compound	case	theory	surface energy γ relative to the bulk crystal and gas-phase H2 [J m⁻²]
3C-SiC	(110) face, hydrogen-terminated film, 12.4 Å thick	PBE	-0.091